Computed values

- aqueous C3H7NO2, singlet, protonated at amine N; ligand, in any protonation state: L-alaninate: ωB97M-V/SMD//B3LYP-D4 with no outer waters HOMO eigenvalue -9.935 eV, orbital energy of the possibly diffuse LUMO 1.035 eV, solvation energy from a continuum solvent model -184.0 kJ/mol, μ 15.22 D
- gaseous TaFCl3, name: trichlorofluorotantalum: r2SCAN-D4//ωB97X-D3(BJ) (remark: not checked against measurements) VIE 7.77 eV, adiabatic ionization energy (AIE) 7.11 eV, EA (vertical) 1.13 eV, EA_ad 1.76 eV, vertical photodetachment energy of the anion 2.63 eV